Formula; Case; Theory; Remark; Result
H-terminated Ge(111) (one H per surface Ge atom); "etch step (*Ge)2GeF2 + HF(g) + HF(g) → (*Ge)GeF3 + *GeH + HF(g) (HF breaking the Ge-Ge back bond, with a second HF as the proton's relay; once the site has reacted with 1 HF), 1.25 nm² supercell"; RPBE//r2SCAN+rVV10; "r2SCAN+rVV10 missed its lab check on barriers; a lower path may exist"; "Ea (from the adsorbed state) 2.60 eV; transition-state energy relative to the separated reactants 2.20 eV; backward barrier from the surface-bound products 2.05 eV"
Si0.5Ge0.5(100)-(2×1), with one Cl on each dimer atom; "etch step (*Ge)2SiCl2 + Cl(g) → (*Ge)SiCl3 + *Ge• (Cl• breaking the Si-Ge back bond, from the Si side; once the site has reacted with 1 Cl2), initial Si site coordination: 2 Cl at 2.03/2.09 Å + 2 Ge at 2.37/2.43 Å, A_cell = 1.22 nm²"; r2SCAN+rVV10; "this method missed its lab check on barriers; a higher saddle may lie on the way; includes the strain of a crowded layer; one random arrangement of the alloy; semilocal DFT tends to lower or remove radicals' barriers; the path was followed in a higher electronic state; the saddle covers only a later part of the step; the saddle may be that of another motion"; Ea from the adsorbed state 0.02 eV
Ru(0001) with 1.0×10¹⁴ Cl/cm² on its terrace; etch step *RuO2 + *Cl → RuO2Cl(g) (the Ru is an adatom, and takes Cl from the terrace), surface unit cell of 1.01 nm²; rev-vdW-DF2//r2SCAN+rVV10; "not checked against measurements; a structure isn't fully relaxed; its electronic state is in doubt"; activation energy barrier 1.10 eV
H-terminated Si(110) (one H per surface Si atom); etch step (*Si)(*SiH)2Si• + HBr(g) → (*Si)(*SiH)2SiBr + H(g) (the dangling bond taking Br from HBr), 1.25 nm² supercell; HSE06-D3(BJ)//r2SCAN+rVV10; "this method missed its lab check on barriers; a lower path may exist; no saddle was found; semilocal DFT tends to lower or remove radicals' barriers"; Ea (from the adsorbed state) 0.49 eV
α-cristobalite SiO2(101) surface with a single-silanol density of 4.9 nm⁻²; reaction O-H* + SbCl3 → O-SbCl2* + HCl (first ligand exchange), surface cell area 1.63 nm²; HSE06-D3(BJ)//r2SCAN+rVV10; r2SCAN+rVV10 missed its lab check on barriers; "forward barrier, highest climb from a minimum to a saddle point 0.62 eV; transition-state energy relative to the separated reactants -0.17 eV; Eb,rev from an intermediate state 0.13 eV; overall activation energy, largest rise from any state to a later one, with desorption included 0.90 eV"
fluorinated anatase TiO2(101), with 10.3 F per nm²; ligand transfer F* + AlCl(CH3)2 → CH3* + AlFCl(CH3), which hands CH3 to a top Ti atom (originally bonded to 4 O and 2 F), surface unit cell of 1.16 nm²; RPBE//r2SCAN+rVV10; "r2SCAN+rVV10 missed its lab check on barriers; a higher saddle may lie on the way; its electronic state is in doubt; the path was followed in a higher electronic state"; Ea from the adsorbed state 1.04 eV
amorphous Al2O3 with 7.2 F per nm²; ligand transfer F* + Ga(NMe2)3 → NMe2* + GaF(NMe2)2, which hands NMe2 to a top Al atom (originally bonded to 2 O and 2 F), 1.11 nm² cell; rev-vdW-DF2//r2SCAN+rVV10; "r2SCAN+rVV10 missed its lab check on barriers; a higher saddle may lie on the way; one patch of a glass that a learned potential made; the surface is metastable, as it has a lower form"; "Ea from the adsorbed state 1.11 eV; transition-state energy relative to the separated reactants -0.79 eV; backward barrier from the adsorbed product state 0.18 eV; overall energy barrier, desorption included (largest energy rise from any state to any later state) 2.14 eV"
β-Si3N4(0001) with respective NH2 and NH surface densities of 6.0 and 6.0 nm⁻²; reaction N-H* + TiF4 → N-TiF3* + HF (first ligand exchange), 1.50 nm² surface cell; HSE06-D3(BJ)//r2SCAN+rVV10 with a ωB97M-V cluster correction; r2SCAN+rVV10 missed its lab check on barriers; "activation energy Ea measured from the adsorbed state 1.44 eV; transition-state energy relative to the separated reactants 0.19 eV; backward activation energy from the adsorbed product complex 0.00 eV; overall activation energy (maximum energy increase from any state to any later state, including desorption) 1.54 eV"
clean InN(0001)-(2×2) surface with In adatoms; "reaction SiH2Cl2(g) → SiH2Cl* + Cl* (dissociative adsorption; SiH2Cl goes to the In adatom and Cl to the In rest atom) at an adatom and the nearest rest atom (bare In and bare In), surface cell area 1.30 nm²"; r2SCAN+rVV10; "this method missed its lab check on barriers; a lower path may exist; the path was followed in a higher electronic state"; "Ea from the adsorbed state 0.56 eV; transition-state energy relative to the separated reactants -0.04 eV; energetic span δE, max(Ej − Ei) with state j after state i 0.56 eV"
amorphous Zn2SiO4; reaction Si-O + NH3 → Si-NH2 + H-O of one molecule with one Si-O bond, at one 1.61 Å bond picked as typical, with the attacked Si bonded to 4 O, and the leaving O to 1 Si and 2 Zn at angles of 108° and 143° to the bond; PBE0-D3(BJ) on r2SCAN+rVV10 geometries; "barely checked against measurements; a learned potential made the glass; other bonds change too; probably about 0.2 eV too low, to judge by coupled cluster on molecules; the search is unsure in glasses with a metal; includes the molecule's move from another atom, where it may react more easily; the attacked bond doesn't fully break"; Ea (from the molecule's lowest state next to the bond) 1.74 eV
clean Al(111); etch step CF4(g) → CF2 (on 1 Al) + 2 F (each on 1 Al) (CF4 breaking its C-F bond), surface unit cell of 1.10 nm²; rev-vdW-DF2//r2SCAN+rVV10; not checked against measurements; "Ea from the adsorbed state 1.08 eV; transition-state energy relative to the separated reactants 0.94 eV; reverse activation barrier, Ea,rev 2.88 eV; highest overall barrier between any state and a later state on the energy profile 1.08 eV"